Simulation summary

When Au2Nb3Hf3 (R32) is calculated with WC, the formation enthalpy is -0.3 eV atom⁻¹.

When HfLa2MgO6 (R3) is calculated with HSE06 hybrid DFT (remark: doubtful: it includes the strain energy of another functional's geometry), the formation enthalpy is -3.4 eV atom⁻¹.

We ran GGA-PBEsol on B2S3 (Cmc21) and found that its formation enthalpy is -0.4 eV atom⁻¹. When B2S3 (monoclinic, P21/c) is measured, the formation enthalpy is -252.3 kJ/mol, or -0.523 eV/atom (298 K).

We ran MACE-MPA-0 (machine-learned potential) on Al8CuAgW2 (P312) and found that its formation enthalpy is 0.0 eV atom⁻¹.

We ran GGA-PBEsol on AgAlSeTe (I212121) and found that its formation enthalpy is -0.4 eV atom⁻¹.

When V4HfSe10 (P-3m1) is calculated with N12 (remark: doubtful: it includes the strain energy of another functional's geometry), the formation enthalpy is -0.7 eV atom⁻¹.

We ran r2SCAN meta-GGA on CoGe2 (Fm-3m) and found that its formation enthalpy is 0.0 eV atom⁻¹.

When Zn5BeO6 (P31m) is calculated with r2SCAN meta-GGA, the formation enthalpy is -1.8 eV atom⁻¹.

We ran vdW-DF3-opt1 on PdMoHf2 (P4/mmm) and found that its formation enthalpy is -0.5 eV atom⁻¹.

We ran HSE06 hybrid DFT on BAl2PAs2 (Immm) and found that its formation enthalpy is 0.2 eV atom⁻¹.

We ran DFT-LDA on Sr2ScNbO6 (Fm-3m) (remark: doubtful: it includes the strain energy of another functional's geometry) and found that its formation enthalpy is -3.6 eV atom⁻¹.

We ran vdW-DF3-opt2 on Nb3MoS8 (R3m) and found that its formation enthalpy is -1.2 eV atom⁻¹.

When Al2CdBa2O6 (C2/m) is calculated with HSE06 hybrid DFT, the formation enthalpy is -2.4 eV atom⁻¹.

We ran GGA-PBEsol on V2BiLuO8 (I-4m2) and found that its formation enthalpy is -2.5 eV atom⁻¹.

We ran optB88-vdW on TaTi2Al4 (I4/mmm) and found that its formation enthalpy is -0.3 eV atom⁻¹.

When Re3Ti5 (P4/mmm) is calculated with HSE06 hybrid DFT (remark: doubtful: it includes the strain energy of another functional's geometry), the formation enthalpy is -0.4 eV atom⁻¹.

We ran r2SCAN meta-GGA on Te2SeSO8 (Cm) and found that its formation enthalpy is -1.0 eV atom⁻¹.

We ran HSE06 hybrid DFT on Be2Si2PAs3 (C2) and found that its formation enthalpy is -0.3 eV atom⁻¹.

When Sr2CdBi2 (Cmc21) is calculated with r2SCAN meta-GGA, the formation enthalpy is -0.9 eV atom⁻¹.

We ran r2SCAN meta-GGA on MnTi3Ba2As4O2 (Fmmm) (remark: doubtful) and found that its formation enthalpy is -1.7 eV atom⁻¹.

When Au2TiMgSi2 (P-6m2) is calculated with HSE06 hybrid DFT (remark: doubtful: it includes the strain energy of another functional's geometry), the formation enthalpy is -0.5 eV atom⁻¹.

When SrAl2Ga2S7 (P-1) is calculated with HSE06 hybrid DFT, the formation enthalpy is -1.2 eV atom⁻¹.

When Pt2ScYMg (I-4m2) is calculated with HSE06 hybrid DFT, the formation enthalpy is -1.1 eV atom⁻¹.

When Zn6RuCa2 (P-3m1) is calculated with DFT-LDA, the formation enthalpy is -0.2 eV atom⁻¹.

When Au2V (Immm) is calculated with PET-OMat-S (machine-learned potential) (remark: not the ground state; doubtful: it relaxed to a cell whose proportions differ from the given one's by over 8%), the formation enthalpy is 0.0 eV atom⁻¹.

We ran HSE06 hybrid DFT on NbSi (Pnma) (remark: doubtful: it includes the strain energy of another functional's geometry) and found that its formation enthalpy is -0.6 eV atom⁻¹.

We ran DFT-LDA on Sc4Ir2Au (R-3m) (remark: doubtful: it includes the strain energy of another functional's geometry) and found that its formation enthalpy is -0.9 eV atom⁻¹.

We ran PET-MAD-S 1.6 (machine-learned potential) on CsScCdBr6 (P312) and found that its formation enthalpy is -1.8 eV atom⁻¹.

We ran DFT-LDA on Sr2Li3NaTe4 (Cm) and found that its formation enthalpy is -1.4 eV atom⁻¹.

When In2OTe2 (I41md) is calculated with GGA-PBEsol, the formation enthalpy is -0.4 eV atom⁻¹.

We ran GGA-PBEsol on YLa2Sc (I-4m2) and found that its formation enthalpy is 0.1 eV atom⁻¹.

When Hg2GeSiAs4 (I-4) is calculated with SOGGA, the formation enthalpy is 0.0 eV atom⁻¹.